Calculated properties

1. BAlN2 (space group Pca21), +3% biaxial strain in the (001) plane, other dimensions held: PET-OMAD-S (machine-learned potential) energy relative to the unstrained cell 28.64 meV/atom, mean in-plane stress, positive in tension 18.29 GPa
2. AlGa6BN4As4 (space group P1), +3% biaxial strain in the (001) plane: PET-OMat-S+D3(BJ) (machine-learned potential) energy relative to the unstrained cell 16.76 meV/atom, mean in-plane stress, positive in tension 5.455 GPa
3. BaCaCu8P4 (space group C2/m), -0.75% biaxial strain in the (100) plane: PET-OMat-S (machine-learned potential) energy relative to the unstrained cell 0.871 meV/atom, mean in-plane stress, positive in tension -1.120 GPa
4. AlNiPt2Co2 (space group C2/m), -1.5% uniaxial strain along [001]: EAM (force field) energy relative to the unstrained cell 1.483 meV/atom, uniaxial stress, positive in tension -2.467 GPa
5. Cu4BaP2 (space group R-3m), -1% biaxial strain in the (0001) plane: PET-OMat-S (machine-learned potential) energy relative to the unstrained cell 2.105 meV/atom, mean in-plane stress, positive in tension -1.797 GPa
6. PdCo4Sc5 (space group P4/mmm), -2% biaxial strain in the (001) plane: DFT-PBEsol (remark: doubtful) energy relative to the unstrained cell 8.528 meV/atom
7. K4OBr2 (space group I4/mmm), +3% uniaxial strain along [110]: DFT-PBEsol energy relative to the unstrained cell 1.685 meV/atom, uniaxial stress, positive in tension 0.611 GPa
8. Bi2AlS4I (space group C2/m), +1% biaxial strain in the (001) plane: PET-MAD-S 1.6 (machine-learned potential) energy relative to the unstrained cell 1.278 meV/atom, mean in-plane stress, positive in tension 0.774 GPa
9. Nb3FeCu (space group Fmmm), -2.25% biaxial strain in the (001) plane: PET-MAD-S 1.6 (machine-learned potential) energy relative to the unstrained cell 10.77 meV/atom, mean in-plane stress, positive in tension -4.750 GPa
10. GaSr2P2O8F2 (space group P2_1/c), +1.5% biaxial strain in the (001) plane: DFT-HSE06 energy relative to the unstrained cell 2.518 meV/atom, mean in-plane stress, positive in tension 2.022 GPa
11. HfS2Br2 (space group C2/m), +4.5% biaxial strain in the (001) plane, other dimensions held: HSE06+D3 (remark: doubtful: two programs disagree under rev-vdW-DF2) energy relative to the unstrained cell 28.02 meV/atom
12. Cu3Ni2Pt (space group Amm2), +3.38% shear strain between [001] and [100]: PET-OMat-S (machine-learned potential) energy relative to the unstrained cell 1.596 meV/atom, shear stress 1.231 GPa
13. indium β-alumina (Al11InO17), +2% biaxial strain in the (10-10) plane, other dimensions held: r2SCAN+rVV10 energy relative to the unstrained cell 10.12 meV/atom, mean in-plane stress, positive in tension 7.287 GPa
14. CuY3Se6 (space group P-1), +3% uniaxial strain along [001], other dimensions held: PET-MAD-S 1.6 (machine-learned potential) energy relative to the unstrained cell 6.183 meV/atom, uniaxial stress, positive in tension 2.554 GPa
15. MnFe2CoNi (space group Fmm2), +2% uniaxial strain along [010]: PET-OMat-S (machine-learned potential) energy relative to the unstrained cell 1.465 meV/atom, uniaxial stress, positive in tension 2.208 GPa
16. Au4Ti (space group I4/m), -1% biaxial strain in the (001) plane: PET-MAD-S 1.6 (machine-learned potential) energy relative to the unstrained cell 0.871 meV/atom, mean in-plane stress, positive in tension -0.783 GPa